DFT results

With r2SCAN, we obtain for an O vacancy holding one H in amorphous InGaZnO4 of low density (5.24 g/cm³) (charge +1, with H bonded to Ga at 1.60 Å, and 2.80 Å from the nearest O) (remark: a learned potential made the glass; this method's wavenumbers just missed their lab check) a frequency of the highest harmonic H mode of 1736 cm-1 and a Bader atomic charge of H of -0.45 e.